hybrid DFT (HSE06) run on Al₂GeO in #122 (remark: doubtful: it includes the strain energy of another functional's geometry) finished: energy of formation = -0.94 eV per atom
hybrid DFT (HSE06) run on ordered Hf₀.₂₅Zr₀.₅Ti₀.₂₅N in #187 finished: energy of formation = -1.73 eV per atom
rVV10 run on HgNb₂Cl₆ in #12 finished: energy of formation = -1.24 eV per atom
DFT (LDA) run on Al₃AuMg₃Si₂ in #189 finished: energy of formation = -0.28 eV per atom
TM run on Cu₃AsSe₄ in #215 finished: energy of formation = -0.03 eV per atom [expt.: Cu3AsSe4 (I-42m): formation enthalpy -157.2 kJ/mol, or -0.2037 eV/atom (298 K, EMF)]
hybrid DFT (HSE06) run on InAuPd₄ in #12 finished: energy of formation = -0.46 eV per atom
DFT (r2SCAN) run on ordered CaCdSi₀.₂₅Ge₀.₇₅ in #107 finished: energy of formation = -0.48 eV per atom
PET-MAD-S 1.6 (machine-learned potential) run on InNaS₂ in #156 finished: energy of formation = -1.06 eV per atom